Calculated properties

r2SCAN+rVV10 on rev-vdW-DF2 geometries run on bare Ag(111), ordered monolayer of the sulfonic acid C18H38O3S (R-SO3H → RSO3* + ½ H2, R = octadecyl) (remark: this kind of calculation missed its lab check) finished: molecular areal density of lowest energy per molecule (candidates 3.47, 3.97 and 4.63) = 4.63 molecules/nm²